DFT results

The (112̄0) face of B₂NP (space group #160) (film thickness 5.8 Å) was studied in PBE (remark: doubtful: it includes the strain energy of another functional's geometry), where its E_surf equals -0.15 J m⁻². Th2FeReB8 (space group Amm2) was studied in PET-OMat-S (machine-learned potential), where its volume per atom equals 10.8 Å^3/atom. Within PET-OMat-S (machine-learned potential), LaNi₂Ge₂ (space group #139) is found to have a volume per atom of 17.5 Å^3/atom. Within PBE, Zr₂AsP₃S₁₂ (space group #6) (remark: doubtful) is found to have a hole eff. mass (directional harmonic avg.) of 0.883 m_0.